Crystal & Space group & Case & Method & Remark & Result \\
\hline
silicon-doped InP (F-43m) with a dopant concentration of 6.1×10²⁰ atoms/cm³ (3.12% of the indium replaced) & - & ordered neutral dopants, r2SCAN+rVV10 lattice parameters of the pristine host, spin-orbit coupling neglected & r2SCAN meta-GGA & not checked against measurements; the Fermi level is uncertain; the sampled k-points may miss some valleys & Fermi level position above the CBM 0.935 eV \\
gas-phase DEA reaction e⁻ + PN → P⁻ + N & - & parent molecule: phosphorus mononitride & B2GP-PLYP-D3(BJ)//ωB97X-D3(BJ) & not checked against measurements & E$_{th}$ (thermochemical, 0 K) 5.48 eV \\
adsorbed HF on bare Al(111) & - & molecularly adsorbed at 0.91 per nm² & r2SCAN+rVV10 & - & d$_{min}$(H_ads···Al_surf), nonbonded 2.87 Å; largest change in F-H bond length on adsorption 0.013 Å \\
reaction cyclo[CH(SiCl$_{2}$)CHCHCHCH]* → (Cp)* + SiCl$_{2}$* on Co/Si-terminated CoSi(100) & - & - & RPBE//rev-vdW-DF2 & not checked against measurements & reaction energy for separately adsorbed reactants and products 0.22 eV \\
CCHCH(O)CHCC adsorbed on Ru(10-11) & - & - & rev-vdW-DF2 & - & net charge of the adsorbed species by Bader analysis -1.75 e; ΔWF on adsorption, 0.93 nm² per adsorbate -0.60 eV; wavenumber of the stiffest harmonic adsorbate mode 3026 cm-1 \\
SnF$_{4}$(001) & - & reaction Sn* + 4 F* + 2 Sn(acac)2(g) → Sn vacancy + SnF2(acac)2(g) + 2 SnF(acac)(g) at a top Sn atom (originally bonded to 6 F), periodic surface cell, 1.65 nm² in area & HSE06-D3(BJ)//r2SCAN+rVV10 & r2SCAN+rVV10 missed its lab check on which materials etch & ΔE$_{rxn}$ per atom removed (overall reaction) 2.65 eV \\
diamond cubic Si & Fd-3m & interstitial Nb, charge +1, spin 1, about C3v symmetry, nucleus: Si with 4 Si at 2.33 to 2.36 Å, 4.82 Å from the atom with the most spin, mean of 3 alike & DD-PBE0 on HSE06 geometries & sensitive to the k-mesh & Voronoi atomic spin population ρ 0.028 electrons \\
amorphous indium zinc oxide with an atomic In:Zn ratio of 1:1 & - & In atom (neighbours O at 2.10, 2.15, 2.15, 2.16, 2.28 and 2.31 Å; nearest metal Zn at 2.99 Å; 3.07 Å from the defect) at interstitial H (charge 0; as H on metal; nearest metals Zn at 1.7 Å, Zn at 1.8 Å, In at 3.0 Å, In at 3.1 Å and Zn at 3.2 Å) & LAK on r2SCAN geometries & a learned potential made the glass; the structure isn't a minimum in HSE06; this form is never the stable one in HSE06 & spin-up minus spin-down s-electron count in the atomic PAW sphere -0.002 electrons; p component of the local spin magnetization in the PAW sphere -0.002 electrons; d spin density integrated over the atom's PAW sphere 0.000 electrons \\
amorphous Al$_{2}$O$_{3}$ with 7.2×10¹⁴ OH/cm² & - & tricarbonyl(trimethylenemethane)ruthenium adsorbed on a full inhibitor layer of acetic acid (bound by AcOH + OH* → C2H3O2* + H2O; 5.4 per nm²), 1.11 nm² of surface per supercell & transition-state theory on r2SCAN+rVV10 & not checked against measurements; one patch of a glass that a learned potential made; the reference layer relaxed to a lower form; the slab has a lower form; with estimated vibrations & lg(k$_{des}$/s⁻¹), molecular desorption, T = 150 °C 12.3 \\
substitutional N at the O site in amorphous InGaZnO$_{4}$ quenched at 270 K/ps & - & oxygen site, original nearest neighbors: Ga 1.89 Å, Zn 2.04 Å, Zn 2.04 Å, Zn 2.10 Å & DD-PBE0 & a learned potential made the glass; not checked against measurements, and a related check on crystals missed; a single hole may be bound too weakly; one site in one model; may include the glass's own relaxation & (0/+) CTL below the CBM 0.89 eV; (−/0) CTL below the CBM 1.32 eV; (0/+) CTL above the VBM 2.50 eV; (−/0) CTL above the VBM 2.07 eV \\
regular Ga-O bond near the a-HfO$_{2}$/a-InGa$_{3}$Zn$_{2}$O$_{8}$ interface & - & 2.2 Å into the amorphous InGa3Zn2O8 from interface 1, total charge 0, reaction: Ga-O + NH3 → Ga-NH2 + H-O & RPBE & one path at one site in one model; more than one step, with one saddle converged; the products have a lower arrangement; no saddle lies above both ends; not checked against measurements & energy of the transition state relative to the final state 0.00 eV \\
one iridium atom adsorbed on the (111) surface of iridium already carrying 5.8 iodine atoms per square nanometer & - & slab area 1.03 × 10⁻¹⁴ cm² per cell & r2SCAN+rVV10//rev-vdW-DF2 & the same calculation in rev-vdW-DF2 missed its lab check on clean surfaces & formation energy relative to the Ir bulk phase 0.97 eV; shift in adsorption energy vs. the clean surface (positive if weaker) -0.97 eV \\
H-H bond scission in adsorbed H$_{2}$ to give 2 H* on Mo(110) precovered by 10.7 H nm⁻² & - & slab area 1.12 × 10⁻¹⁴ cm² per cell & harmonic transition-state theory on rev-vdW-DF2 & this method missed its lab check on clean surfaces' barriers & lg(k$_{rev}$/s⁻¹) at 300 °C, site-normalised, unit coverages 4.2; log10 of the reactive uptake coefficient at 300 °C, excluding site blocking by the layer -0.4 \\
surface reaction SiOC(CF$_{3}$)(CHC(CF$_{3}$)(O))(ads) → hfac(ads) + Si(ads) on Rh(211) & - & hfac: hexafluoroacetylacetonate & RPBE//rev-vdW-DF2 & the barrier may be too low, as DFT didn't follow the whole path & forward activation barrier from the adsorbed reactant 1.46 eV \\
a-InGaZnO (In:Ga:Zn = 3:1:2) & - & In atom (bonded to 5 O at 2.06 to 2.31 Å), pristine, quenched model 5 & HSE06 on r2SCAN geometries & such values missed their lab check, which had only other elements; a learned potential made the glass; the sign means little, as η is near 1 & QCC C_Q for In-115 127 MHz \\
H/Ge(110) & - & reaction H* + H* → H2(g) (recombinative desorption) at two bonded surface atoms (Ge-H and Ge-H), slab model with a 1.36 nm² lateral cell & HSE06-D3(BJ)//r2SCAN+rVV10 with a ωB97M-V cluster correction & r2SCAN+rVV10 missed its lab check on barriers & forward activation energy 2.86 eV; reverse activation barrier measured from the adsorbed final state 1.46 eV \\
gaseous CoMe & - & name: methylcobalt & B2GP-PLYP-D3(BJ)//ωB97X-D3(BJ) & not checked against measurements; a ground state's spin is unsure; spin-contaminated; an electronic state is unsure & vertical detachment energy of the anion 0.80 eV \\
cubic gallium monoarsenide & - & Bi$_\text{Ga}$, neutral, defect concentration 1 × 10²⁰ cm⁻³ & HSE06 (partly with r2SCAN force constants) + T-matrix and Boltzmann transport & the same calculation in r2SCAN missed its lab check; from a small supercell, whose images affect the defect strongly & drop in κ$_{lat}$ at T = 300 K 57 %; increase in thermal resistivity at 300 K 29 m K/kW \\
gas-phase formation of SiBr$_{3}$Cl and SiH$_{2}$BrCl from SiBr$_{4}$ and SiH$_{2}$Cl$_{2}$ via ligand exchange & - & - & ωB97M-V//ωB97X-D3(BJ) & not checked against measurements & singlet TS enthalpy relative to isolated reactants (T = 298 K) 181.6 kJ mol⁻¹ \\
AlH2(CH3) adsorbed on Al/Sc-terminated Al3Sc(111) & - & - & r2SCAN+rVV10//rev-vdW-DF2 & the same calculation in rev-vdW-DF2 missed its lab check; some starts fell apart, so it may be short-lived & binding energy to the surface (negative if bound) -2.17 eV; formation energy relative to Al(s), CH$_{4}$(g) and H$_{2}$(g) -0.43 eV \\
α-cristobalite SiO$_{2}$(101) slab with 4.9 Si-bound CH$_{3}$ per nm² of surface & - & surface O atom (bonded to 2 Si; 1.7 Å below the surface's top heavy atom; one of 4 alike) & r2SCAN on r2SCAN+rVV10 geometries & - & ground-state Bader charge of O -1.62 e; Bader atomic charge q(O) in the core-hole final state, hole charge counted -0.89 e \\
gaseous SiCl3(NH2)⁻ & - & doublet, anion of: aminotrichlorosilane & ωB97X-D3(BJ) & - & maximum Hirshfeld spin population on a single Cl atom 0.17; Hirshfeld ρ$_{spin}$(NH2) 0.03 \\
alpha-gallium sesquioxide & - & - & DFT (PBEsol) & - & d_O–Ga (2 nearest Ga) 1.93 Å; O–Ga stretching force constant for the 2 nearest Ga neighbors 6.1 eV/Å²; interatomic distance r(O–Ga) to the 3rd through 4th closest Ga atoms 2.08 Å; O–Ga stretching force constant for the 3rd to 4th nearest Ga atoms 1.3 eV/Å² \\
surface step W(CH$_{3}$)$_{2}$* + H* → W(CH$_{3}$)* + CH$_{4}$* on the (110) face of tungsten & - & - & rev-vdW-DF2 & - & W-C bond length in the transition state (breaking bond) 3.11 Å; transition-state C–H distance for the bond being formed 1.50 Å; transition-state imaginary-mode wavenumber with immobile slab atoms, sign dropped 1013 cm-1; net Bader charge of the adsorbate at the transition state -0.38 e; zero-point energy correction to the forward activation energy 0.00 eV \\